First-principles data

transition state of the gas-phase oxidative addition Ir(Me-amd)(CO)2 + N2H4 → Ir(Me-amd)(NH2)2(CO)2, singlet path; Me-amd: N,N'-dimethylacetamidinate by ωB97X-D3(BJ) (remark: spin-contaminated) → N-N distance (breaking bond) 2.01 Å, N-N Mayer bond order (breaking bond) 0.59, Ir-N distance (shorter forming bond) 2.00 Å, Ir-N Mayer bond order (shorter forming bond) 0.79, Ir-N distance (longer forming bond) 2.23 Å, Ir-N Mayer bond order (longer forming bond) 0.49
transition state of the gas-phase oxidative addition Rh(hfac)(CO)2 + N2H4 → Rh(hfac)(NH2)2(CO)2, singlet path; hfac: hexafluoroacetylacetonate by ωB97X-D3(BJ) (remark: spin-contaminated) → N-N distance (breaking bond) 2.10 Å, N-N Mayer bond order (breaking bond) 0.55, Rh-N distance (shorter forming bond) 1.97 Å, Rh-N Mayer bond order (shorter forming bond) 0.75, Rh-N distance (longer forming bond) 2.18 Å, Rh-N Mayer bond order (longer forming bond) 0.62